Calculated properties

* ScV2O6 (Cm): r²SCAN+U shifted to the HSE06 gap long-wavelength limit of the optical refractive index n_∞ 2.30, electronic contribution to the dielectric constant 5.30, refractive index at a wavelength of 589 nm 2.47, optical anisotropy Δn in the long-wavelength limit 0.214, optical birefringence at 589 nm 0.370, direct absorption onset at α = 1 μm⁻¹ 2.39 eV
* rhombohedral Ba₂In₁₅Bi₂ (R3̄m, no. 166): DFT-r2SCAN imaginary part of the dielectric constant due to interband transitions at 3 eV 9.1, imaginary part of the dielectric constant due to interband transitions at 5 eV 2.2